At the MS0 level, Pt5Pd (space group Cmmm) (sheared by +1.5% between the [001] and [100] axes) shows a density of states within about 0.2 eV of the Fermi energy of 1.633 states/eV per atom, a strain energy E_s of 0.700 meV atom⁻¹ and a shear stress of 1.090 GPa. At the PBEsol level, PtAuCuZn (space group Pmmm) shows a density of states within about 0.2 eV of the Fermi energy of 0.187 states/eV per atom, a mean carrier speed at the Fermi energy of 7.640 10⁵ m/s, a shear modulus (VRH average) of 69.36 GPa, a polycrystalline Young's modulus (Hill) of 185.4 GPa, an orientationally averaged unscreened plasma frequency of 5.863 eV and a product of resistivity and electron mean free path, averaged over directions of 14.86 10⁻¹⁶ Ω m². At the BEEF-vdW level, SnGe2C (space group R3m) (6 GPa) shows a density of states within about 0.2 eV of the Fermi energy of 0.060 states/eV per atom. According to HSE06, PtAlSn (space group F-43m) has a density of states within about 0.2 eV of the Fermi energy of 0.292 states/eV per atom, a mean carrier speed at the Fermi energy of 11.34 10⁵ m/s, a shear modulus (VRH average) of 38.96 GPa, a polycrystalline Young's modulus (Hill) of 106.5 GPa, a stiffness matrix element C11 of 178.0 GPa and a stiffness matrix element C12 of 110.4 GPa. At the PBEsol level, AlTe (space group Fm-3m) shows a density of states within about 0.2 eV of the Fermi energy of 0.448 states/eV per atom and a mean carrier speed at the Fermi energy of 9.750 10⁵ m/s. At the LDA level, Zr3NbC2N2 (space group P-6m2) shows a density of states within about 0.2 eV of the Fermi energy of 0.362 states/eV per atom. At the r2SCAN+D3(BJ)-ATM level, HfNb2TaC4 (space group Pmmm) shows a density of states within about 0.2 eV of the Fermi energy of 0.333 states/eV per atom. According to HSE06, LiMgCuSn (space group F-43m) has a density of states within about 0.2 eV of the Fermi energy of 0.146 states/eV per atom, a shear modulus (VRH average) of 32.22 GPa, a polycrystalline Young's modulus (Hill) of 81.88 GPa, a stiffness matrix element C11 of 77.30 GPa, a stiffness matrix element C12 of 50.60 GPa and a stiffness matrix element C44 of 57.28 GPa. According to LDA, AgNi2VS4 (space group P-42m) (-1.2% uniaxial strain along [110]) has a density of states within about 0.2 eV of the Fermi energy of 0.788 states/eV per atom, a degree of spin polarisation around E_F of -52.50 % and a maximum local spin moment of 0.537 μ_B. According to PBEsol, AuCu3 (space group I4/mmm) has a density of states within about 0.2 eV of the Fermi energy of 0.287 states/eV per atom, a mean carrier speed at the Fermi energy of 10.23 10⁵ m/s, an orientationally averaged unscreened plasma frequency of 8.022 eV, an unscreened plasma energy in the basal plane of 7.777 eV, an intraband plasma frequency ω_p (E ∥ c) of 8.491 eV and a product of resistivity and electron mean free path, averaged over directions of 8.024 10⁻¹⁶ Ω m². At the HSE06 level, In3S2 (space group R-3m) shows a density of states within about 0.2 eV of the Fermi energy of 0.129 states/eV per atom. According to LAK, Ti2RhPtGa2 (space group P-6m2) (+2.4% biaxial strain in the (0001) plane, other dimensions held) has a density of states within about 0.2 eV of the Fermi energy of 0.551 states/eV per atom. At the optB86b-vdW level, PtCoSi (space group P4/nmm) shows a density of states within about 0.2 eV of the Fermi energy of 0.806 states/eV per atom. According to r2SCAN+rVV10, NbHfCN (space group R3m) has a density of states within about 0.2 eV of the Fermi energy of 0.325 states/eV per atom and a mean carrier speed at the Fermi energy of 6.771 10⁵ m/s. According to mBEEF, PtSeTe (space group P3m1) has a density of states within about 0.2 eV of the Fermi energy of 0.305 states/eV per atom and a mean carrier speed at the Fermi energy of 4.711 10⁵ m/s. According to PBEsol, NiCu (space group Pm-3m) has a density of states within about 0.2 eV of the Fermi energy of 1.753 states/eV per atom, a mean carrier speed at the Fermi energy of 1.787 10⁵ m/s, a degree of spin polarisation around E_F of -29.77 % and a maximum local spin moment of 0.126 μ_B.